DFT results

- TiCr$_2$Ag$_9$ (space group P4/mmm, tetragonal): HSE06 average volume per atom 17.9 Å^3/atom